compound  space group  case  method  remark  result
c-indium(III) oxide  -  substitutional Cu on the In site, In site with 6 O ligands, mean bond length 2.18 Å, net spin moment 2 μB when the charge is 0 and 1 μB when it is -1, metastable geometry at charge -1  r2SCAN  one charge would lose its carrier to a band; the host also self-traps holes; such values missed their lab check  photoluminescence linewidth at 0 K for recombination of a valence-band hole with the defect in charge state -1 0.41 eV
tungsten  Im-3m  under (123)[11-1] shear, all other stress components relaxed  r2SCAN  -  W–W distance for the most elongated W–W neighbor pair under 0% shear strain 2.743 angstrom; W–W distance for the most elongated W–W neighbor pair under 1.4% shear strain 2.756 angstrom; W–W distance for the most elongated W–W neighbor pair under 3.5% shear strain 2.779 angstrom; W–W distance for the most elongated W–W neighbor pair under 7% shear strain 2.822 angstrom; W–W distance for the most elongated W–W neighbor pair under 10.5% shear strain 2.873 angstrom; W–W distance for the most elongated W–W neighbor pair under 14% shear strain 2.928 angstrom